First-principles data

Calculations on WTaS4 (Cm, #8) with optB88-vdW yield a density of electronic states g(E) within roughly 0.2 eV on either side of the Fermi level of 0.400 states/eV per atom.
With DFT-LDA, we obtain for MnTiSr2O6 (P4/mmm, #123) (uniaxial strain ε = -1% along [100]) (remark: not the ground state; doubtful) a density of electronic states g(E) within roughly 0.2 eV on either side of the Fermi level of 0.114 states/eV per atom and an electron spin polarization in an energy window around E_F of 85.89 %.
With DFT (PBE), we obtain for IrNiSi (F-43m) (remark: without LO-TO splitting) a top zone-centre optical mode of 258 cm-1.
Calculations on W3Mo5N8 (Pmm2) (Pmm2 order with 31% unlike pairs) with PET-OMat-S (machine-learned potential) yield a cell volume per atom of 10.2 Å³/atom.